Within r2SCAN meta-GGA, an In atom (bonded to 5 O; to 6 O without the defect; 2.62 Å from the defect) at an O vacancy holding one H (charge -1; as H on metal; the missing O was bonded to 2 In, 1 Ga and 1 Zn; nearest metals Ga at 1.7 Å, Zn at 2.6 Å, In at 2.6 Å, In at 3.0 Å and Zn at 3.4 Å) in a-InGaZnO4 at a low density of 4.75 g/cm³ (remark: such values missed their lab check, which had only other elements; a learned potential made the glass; it may ionize in a larger cell; metals trap two of the electrons, and in HSE06 such forms are almost never as stable as charge +1; includes a lasting rearrangement of the glass) is found to have a ¹¹⁵In nuclear quadrupole coupling constant (C_Q) of 252 MHz and an EFG tensor asymmetry of 0.04.

An In atom (bonded to 6 O; 3.67 Å from the defect) at interstitial H (charge -1; as H on metal; nearest metals In at 1.8 Å, In at 2.1 Å, In at 2.8 Å, In at 2.8 Å and In at 2.8 Å) in amorphous phase of In-Ga-Zn-O with 10:1:1 cation stoichiometry was studied in r2SCAN meta-GGA (remark: such values missed their lab check, which had only other elements; a learned potential made the glass; usually not the lowest form at this charge; the sign means little, as η is near 1), where its ¹¹⁵In nuclear quadrupole coupling constant (C_Q) equals -180 MHz and its EFG tensor asymmetry equals 0.91.